Computed values

| compound | case | method | remark | result |
|---|---|---|---|---|
| pair of neutral Ca and Hf atoms in vacuum | ΔE = E_pair − ΣE_atom, lowest electronic state identified | scalar-relativistic LDA | not checked against measurements; lacks spin-orbit coupling, which matters here | pair potential V(r) at r = 2.8 Å -1.049 eV |
| CH2C(ads) on the mixed Mo–Si termination of tetragonal MoSi2(110) | - | RPBE//rev-vdW-DF2 | the same calculation in rev-vdW-DF2 missed its lab check | ΔEf [CH4(g)/H2(g) reference] 2.20 eV |